CeCu2Si2 (I4/mmm); DFT (PBEsol); min. optical phonon freq. at Γ (imag. as negative): 86.49 1/cm